We ran harmonic transition-state theory on optB88-vdW//rev-vdW-DF2 on the reaction Mo(N(CH3)2)4* → Mo(N(CH3)2)3* + N(CH3)2* on Mo/Si-terminated tetragonal MoSi2(110) (remark: the same calculation in rev-vdW-DF2 missed its lab check on barriers) and found that its log10(kf/s⁻¹) at 200 °C is 4.6, its log10(kf/s⁻¹) at 300 °C is 6.5, its log10(kf/s⁻¹) at 400 °C is 7.8, its base-10 logarithm of the per-site reverse rate constant in s⁻¹ at 300 °C and unit coverages is -2.2 and its log10 of the reactive uptake coefficient per gas-surface collision at T = 300 °C is 0.0. When the reaction Te-O + NH3 → Te-NH2 + H-O of one molecule with one Te-O bond in amorphous-phase TeO₂ (site selected as typical, Te–O distance 2.03 Å, first shell of 4 O for the attacked Te and 2 Te for the leaving O, Te–O–Te = 123°) is calculated with r2SCAN+rVV10 (remark: this method missed its lab check on reaction energies; a learned potential made the glass; other bonds change too; the attacked bond doesn't fully break; the search may have missed a lower form), the reaction free energy (25 °C, 1 bar of each gas) is 2.24 eV, the reaction free energy (400 °C, 1 bar of each gas) is 2.87 eV and the reaction free energy (900 °C, 1 bar of each gas) is 3.66 eV. We ran DD-PBE0 on HSE06 geometries on the Ga–N complex (GaAs–NAs) in gallium arsenide (GaAs) (spin-1/2 center with charge +1 and roughly C1 symmetry) and found that its total spin-up minus spin-down population of the As atoms is 0.41 electrons, its total spin-up minus spin-down population of the Ga atoms is 0.59 electrons and its total spin-up minus spin-down population of the N atoms is 0.00 electrons. We ran PBEsol on r2SCAN geometries on Pt on C's site in WC [P-6m2] (remark: not checked against measurements) and found that its solution energy of Pt relative to bulk Pt and diamond is 8.24 eV. When a free-standing 3.01 nm thick (11-20) film of Os [P63/mmc] (22 atomic layers, 300 K, current along [1-100]) is calculated with r²SCAN (remark: not checked against measurements; magnetic here, unlike the bulk, perhaps spuriously; functionals differ widely on its moments), the ballistic conductance per unit width at E − EF = -0.2 eV is 24.6 G₀/nm, the ballistic conductance per unit width at E − EF = -0.1 eV is 24.2 G₀/nm, the ballistic conductance per unit width at E − EF = +0.1 eV is 23.9 G₀/nm and the ballistic conductance per unit width at E − EF = +0.2 eV is 24.4 G₀/nm. When antipolar orthorhombic Hf₀.₅Zr₀.₅O₂ (Pbca) with 3.12% N substitution on the anion sublattice and 1.56% compensating vacancies on the O sublattice (lattice-matched to the polar phase's (111) plane under 0% biaxial strain, own minimum-energy orientation, cation disorder from a single Hf₁₆Zr₁₆O₆₁N₂ SQS) is calculated with r2SCAN+rVV10 (remark: not checked against measurements), the relative energy with respect to the ferroelectric Pca2_1 film is -11.8 meV per formula unit. We ran r2SCAN+rVV10 on the band of the scissor of NH2 bonded to N and Rh (one mode per cell) at the reacting site after the step N2H4 → NHNH2* + H* (N2H4 dissociates at a bond to H) on pristine Rh(111) (1.0 nm² supercell) (remark: not checked against measurements; the product may have lower forms) and found that its integrated IR absorption intensity per cell, polarised along the surface normal is 18 km/mol. We ran optB88-vdW//rev-vdW-DF2 on the reaction RuO(cymene)* → RuO* + cymene* on Ru(10-11) (cymene: p-cymene) (remark: the same calculation in rev-vdW-DF2 missed its lab check; an adsorbate's ring lies on the surface, and has nearly left its metal; the barrier may be far too high, as the path may not begin at the reactant's lowest pose) and found that its activation energy from the adsorbed reactant is 0.75 eV. We ran HSE06-D3(BJ)//r2SCAN+rVV10 on the etch step (*Ge)(*GeCl)(*Si)SiCl → (*Ge)(*Si)SiCl2 + *Ge (Cl moving from its neighbour; once the site has reacted with 1 Cl2) on bare Si0.5Ge0.5(100), with buckled dimers (p(2×2)) (1.22 nm² cell) (remark: r2SCAN+rVV10 missed its lab check on barriers; one random arrangement of the alloy) and found that its energy barrier is 1.31 eV and its reverse activation barrier is 0.13 eV. We ran DD-PBE0 on HSE06 geometries on Si-site Cu (CuSi) in 3C-silicon carbide (3C polytype, -1 charge state, S = 1, approximately C_3v symmetry) and found that its total spin-up minus spin-down population of the C atoms is 1.30 electrons, its total spin-up minus spin-down population of the Cu atoms is 0.57 electrons and its total spin-up minus spin-down population of the Si atoms is 0.13 electrons. When a Zr atom (bonded to 4 Cl, and to 2 F of the surface) of intact adsorbed ZrCl4 on amorphous HfO2 with 6.7 F per nm² (coverage 0.84 per nm²) is calculated with HSE06 ΔSCF on r2SCAN+rVV10 geometries (remark: its lab check passed, but had no case like this; one small patch, and a learned potential made the glass; the surface is metastable, as it has a lower form; its calibration, in a metal, may not carry over; a bond of the surface opens; less sure for a transition metal in a compound), the EB(Zr 3d5/2) (adsorbate-free surface E_vac = 0, calibrated to one experimental line) is 188.99 eV. When the Ca–H complex (Ca_La–Hᵢ) in rhombohedral LAO (lowest-energy structure taken separately for each charge) is calculated with r²SCAN (remark: rough, as the host's stress is far from linear; not checked against measurements), the relaxation volume of the defect with charge 0 is 0.9 Å3, the dE_f/dε for biaxial strain in the (001) plane, tension positive, q = 0 is -36 meV/%, the rate of change of the formation energy with uniaxial-stress tensile strain along [100], q = 0, lowest value over orientations is -17 meV/% and the strain derivative of the defect formation energy for uniaxial stress along [100] (tensile strain positive), charge state 0, maximum over defect orientations is -2 meV/%. When a free-standing 1.78 nm thick (10-11) film of Ti [P63/mmc] (16 atomic layers, both faces Ti-terminated and cut 0.37 Å above the next layer) is calculated with RPBE on rescaled r2SCAN geometries (remark: functionals differ widely on its moments), the max. site magnetic moment is 0.93 μB, the minimum local magnetic moment (negative if antiparallel to the largest) is -0.05 μB and the net magnetic moment per 16-atom cell (sum of atomic moments) is 2.68 μB. We ran PBEsol on r2SCAN+rVV10 geometries on O in place of N at the 180° domain wall on (11-20) in wurtzite GaN (the armchair inversion boundary, charge +1, one defect per 114 Å² of wall, wall moving held flat) (remark: not checked against measurements) and found that its energy barrier for moving the defect-free domain wall over the same wall area is 2.176 eV. We ran GGA-PBEsol on wurtzite-structure ZnO with 25% of its cation sites occupied by Be ((0001) film, +3% biaxial strain, Zn₃₆Be₁₂O₄₈ SQS cell, homogeneous polarization switching via the h-BN-like structure) (remark: the same calculation in r2SCAN+rVV10 missed its lab check; real films switch at far lower fields) and found that its intrinsic coercive field from the maximum slope of the switching path, forward is 22.2 MV/cm and its intrinsic coercive field from max. dE/dP along the path, backward switching is 23.7 MV/cm. When the Ga–N complex (GaHf–NO) in ordered Hf₀.₅Zr₀.₅O₂ [Pc] (polar orthorhombic phase, Hf and Zr in alternate (001) planes, charge +2, on the O site with 2 Hf at 2.12 to 2.24 Å and 2 Zr at 2.15 to 2.26 Å, atom: O with 1 N at 1.47 Å, 1 Hf at 2.25 Å and 2 Zr at 2.26 to 2.30 Å, 1.5 Å from the defect) is calculated with PBEsol ΔSCF on r2SCAN geometries (remark: such values missed their lab check), the O 1s core-level shift relative to the same site in the perfect crystal is 2.20 eV and the O 1s XPS chemical shift vs. the mean of all oxygen sites in the defect-free crystal is 2.42 eV.